DFT results

HfAuSi (C2/m) by r²SCAN => elastic constant (C44) 73.9 GPa, elastic constant (C55) 66.0 GPa, elastic constant (C66) 59.1 GPa, elastic constant (C15) -12.3 GPa, elastic constant (C25) 9.7 GPa, elastic constant (C35) -5.7 GPa